DFT results

crystal & space group & system & method & remark & result & experimental value \\
\hline
ordered AlP₀.₅As₀.₅ & Cm & - & r2SCAN & - & atomic volume 22 Å³/atom & - \\
hcp Al & - & - & PBEsol & - & elastic constant C13 56.89 GPa; elastic constant C33 121.8 GPa; elastic constant C44 14.14 GPa; Poisson's ratio from the Hill-averaged bulk and shear moduli 0.369; polycrystalline P-wave velocity 6.322 km s⁻¹; v_t (polycrystal) 2.876 km s⁻¹ & Al (Fm-3m): longitudinal speed of sound 6.32 km/s (at 5 MHz), transverse speed of sound 3040 m/s (298 K, rolled); Al (face-centered cubic, Fm-3m): Poisson's ratio 0.34 \\
Zn₃TlPAs₂ & P6̄m2 & - & SCAN & doubtful: it includes the strain energy of another functional's geometry & ΔH_f 0.0 eV/atom & - \\
InGa2As3 & I-4m2 & +0.8% biaxial strain in the (001) plane & LAK & - & calculated minimum direct band gap 0.933 eV & - \\
ordered Si₀.₅Ge₀.₅ & Ama2 & uniaxial strain ε = +1.6% along [100] & Tersoff (force field) & - & atomic volume 21 Å³/atom & - \\
indium aluminum arsenide InAl₂As₃ & P3m1 & - & r2SCAN & - & calculated band gap 1.4 eV & - \\
lithium copper sulfide LiCuS₂ & Pnnm & - & mBJ & - & calculated minimum direct band gap 1.090 eV & - \\
ordered Ge₁.₅Si₁.₅N₄ & P6̄ & +0.5% biaxial strain parallel to (0001) & PBE & without LO-TO splitting & ω_max(Γ) 949 cm^-1 & - \\